First-principles data

| Crystal | System | Theory | Remark | ⁷⁵As isotropic hyperfine coupling constant a_iso [MHz] | ⁷⁵As dipolar hyperfine coupling A_dip (A∥ = A_iso + 2A_dip) [MHz] |
|---|---|---|---|---|---|
| GaAs | Au substitutional on Ga, charge +1, spin 3/2, about C3v symmetry, nucleus: As with 4 Ga at 2.45 to 2.46 Å, 6.17 Å from the atom with the most spin, mean of 3 alike | HSE | the ground state is unsure; the isotropic part lacks core polarization; in a test radical the isotropic part was over 25% off the all-electron value | 9.01 | 4.91 |